Calculated properties

formula, symmetry, theory, result
Pb2Ge2SeTe3, "R-3m, No. 166", MACE-MPA-0 (machine-learned potential), C44 38.01 GPa; ν_VRH 0.271; vL (polycrystal) 3.270 km/s; S-wave velocity of the polycrystalline material 1.833 km/s; elastic Debye temperature θD 196.1 K
FrRbAg2Te2, P-3m1, TPSS, electron effective mass m* 0.08 m_e